Simulation summary

monoclinic Zr3O2Se3Te (Cm); HSE06+D3(BJ); average DOS within approximately ±0.4 eV of the Fermi level 0.084 states/eV per atom
1T-SnSe2, substitutional Rh on the Sn site (RhSn), site fraction 1/9; optB88-vdW; substitutional energy -0.39 eV
YMnSi (Pnma, no. 62), neutral Y on the Mn site, 24-atom supercell, elemental reference states; r²SCAN; formation energy 1.05 eV
tetragonal Y2Au3Al4Sn (P-4m2), neutral vacant Al site (VAl) (site 1 of 3), 40-atom simulation cell; r²SCAN+SOC; average DOS within approximately ±0.4 eV of the Fermi level 0.353 states/eV per atom
rhombohedral Ba2NiGe (R3m); WC; average DOS within approximately ±0.2 eV of the Fermi level 0.710 states/eV per atom; avg. Fermi velocity vF 2.837 10⁵ m/s
tetragonal TiTa3Co8 (P-4m2), substitutional Nb on the Ta site (NbTa) (next to 12 Co and 4 Ta), site fraction 1/6; PBEsol; substitutional energy 0.18 eV
Ba9In4N (P-1), neutral Ba vacancy (3-fold site), 28-atom cell, from the pure elements; rev-vdW-DF2 (remark: doubtful: it includes the strain energy of another functional's geometry); formation energy 1.54 eV
hexagonal IrCo6Ni (P-6m2), neutral H interstitial defect (H_{i}), 24-atom host supercell, chemical potentials taken from the elemental phases; MACE-MPA-0 (machine-learned potential); formation energy 0.01 eV
triclinic La6IrP2Se3 (P-1), neutral La self-interstitial (La_{i}), 36-atom host supercell, chemical potentials taken from the elemental phases; vdW-DF-cx (remark: doubtful: it includes the strain energy of another functional's geometry); formation energy 2.98 eV
monoclinic Ba3Hf3As5P (Cm); r²SCAN; aggregate shear-wave velocity VS 2.491 km s⁻¹; ΘD (elastic) 276.6 K
Hg3Zn5S3Se5 (P3m1), Ag substituting for Hg (next to 4 S), 1 in 9; PBEsol (remark: doubtful); net spin magnetisation per cell 0.210 μ_B; largest on-site spin moment 0.028 μ_B
Pd5InGe (P4/mmm), neutral Ge vacancy, 28-atom cell, from the pure elements; r²SCAN; formation energy 3.48 eV